HSE06 run on Ge6SiC in Cm, (010) surface, 3.8 Å film (remark: doubtful: it includes the strain energy of another functional's geometry) finished: surface energy σ = 0.69 J/m2
PBEsol run on half-Heusler ZrIrAs(110), 8.6 Å film finished: surface energy σ = 1.88 J/m2
LDA run on trigonal thallium hexafluorogermanate(11-20) in No. 164, 11.6 Å film (remark: doubtful: it includes the strain energy of another functional's geometry) finished: surface energy σ = 0.36 J/m2
PBEsol run on CsSnF2Br in Cm, (010) surface, 10.7 Å film finished: surface energy σ = 0.10 J/m2
vdW-DF3-opt1 run on rhombohedral MgB(11-20) in No. 166, 6.2 Å film (remark: doubtful: it includes the strain energy of another functional's geometry) finished: surface energy σ = 1.67 J/m2
PBEsol run on orthorhombic Y2CuSe(100) in No. 63, 15.4 Å film finished: surface energy σ = 1.30 J/m2
r²SCAN run on TaWMoSi6 in I4mm, (110) surface, 4.5 Å film finished: surface energy σ = 2.24 J/m2
r²SCAN+SOC run on Ta5Cu4Ge4 in I4/m, (101) surface, 6.9 Å film (remark: doubtful: it includes the strain energy of another functional's geometry) finished: surface energy σ = 2.29 J/m2